{"compound": "Zr3CAs", "space_group": "Cmcm", "system": "Si substituting for As, 1 in 6", "method": "DFT-PBEsol", "density of states N(E) averaged over approximately E_F ± 0.4 eV [states/eV per atom]": 0.476}
{"compound": "monoclinic B3NPAs", "space_group": "Cm, monoclinic", "system": "neutral N-on-As antisite (N_As), 24-atom supercell, referenced to the pure elements", "method": "r2SCAN+rVV10", "remark": "doubtful: it includes the strain energy of another functional's geometry", "E_f [eV]": -0.66}
{"compound": "CoCl3", "space_group": "R-3", "system": "sheet, 3 layers", "method": "DFT-HSE06", "ionization energy [eV]": 8.27}
{"compound": "rhombohedral Cu2Ag7", "space_group": "R-3, rhombohedral", "method": "HSEsol", "remark": "doubtful", "density of states N(E) averaged over approximately E_F ± 0.4 eV [states/eV per atom]": 0.193}
{"compound": "tetragonal Al5Ni2Co2Rh", "space_group": "P4/mmm, tetragonal", "method": "mBEEF", "density of states N(E) averaged over approximately E_F ± 0.2 eV [states/eV per atom]": 0.301, "spin polarisation near the Fermi level [%]": 11.57, "largest atomic spin magnetic moment [μ_B]": 0.727}
{"compound": "Ta3W2Mo", "space_group": "Cmmm", "system": "(010) surface, 13.6 Å film", "method": "DFT-r2SCAN", "WF [eV]": 4.75}
{"compound": "monoclinic Zr5N5O2", "space_group": "C2/m, monoclinic", "system": "neutral N vacancy (V_N) (5-fold site), calculated in a cell of 36 atoms", "method": "DFT-r2SCAN", "remark": "doubtful: the average over energy may be far from the value at the Fermi level itself, and can even change the other way", "density of states N(E) averaged over approximately E_F ± 0.4 eV [states/eV per atom]": 0.123}
{"compound": "monoclinic Pt4Co3WMo", "space_group": "Cm, monoclinic", "method": "DFT-PBEsol", "formation energy [eV per atom]": -0.20}
{"compound": "rhombohedral SnNb3Hf3Si", "space_group": "R-3, rhombohedral", "method": "MACE-MPA-0 (machine-learned potential)", "stiffness matrix element C44 [GPa]": 76.32, "largest normal-mode wavenumber at the simulation cell's Brillouin-zone center [cm⁻¹]": 218.2, "excess enthalpy over a mechanical mixture of R-3 Hf3Nb3Si2 and R-3 Hf3Nb3Sn2 [meV per atom]": 28.67, "ν_VRH": 0.285, "longitudinal sound speed in the polycrystalline material [km s⁻¹]": 4.624, "S-wave velocity of the polycrystalline material [km s⁻¹]": 2.535}
{"compound": "orthorhombic Pd3Tl2Se4", "space_group": "Fmmm, orthorhombic", "method": "DFT-PBEsol", "remark": "without LO-TO splitting", "highest-frequency Γ mode without LO–TO splitting [cm⁻¹]": 253}
{"compound": "La6MoO12", "space_group": "R-3", "system": "S substituting for O (next to 1 Mo), 4.17% S", "method": "DFT-HSE06", "unit-cell edge length c [Å]": 10.05, "mean separation between the doped site and its nearest neighbour (NN) [Å]": 2.542, "relative variation of the volume per atom [%]": 3.228}
{"compound": "rhombohedral PdRbF6(11-20) slab", "space_group": "R-3m, rhombohedral", "system": "film thickness 11.6 Å", "method": "vdW-DF3-opt1", "density of states N(E) averaged over approximately E_F ± 0.2 eV [states/eV per atom]": 1.456}
{"compound": "tetragonal In4TaTi5(101) slab", "space_group": "P4/mmm, tetragonal", "system": "film thickness 11.7 Å", "method": "HISS", "WF [eV]": 3.74}
{"compound": "tetragonal Pt6CrSb", "space_group": "P4/mmm, tetragonal", "system": "neutral Pt vacancy (V_Pt) (next to 8 Pt and 4 Sb), 32-atom supercell, referenced to the pure elements", "method": "DFT-r2SCAN", "E_f [eV]": 0.02}
{"compound": "Ca3Cu2", "space_group": "P4/mbm", "system": "Na substituting for Ca (6-fold site), 1 in 18", "method": "DFT-PBEsol", "substitution energy [eV]": 0.77}
{"compound": "RbLiBr2", "space_group": "P4/nmm", "system": "Te substituting for Br (6-fold site), 1 in 16", "method": "DFT-HSE06", "total spin moment m_s of the cell [μ_B]": 1, "largest atomic spin magnetic moment [μ_B]": 0.524}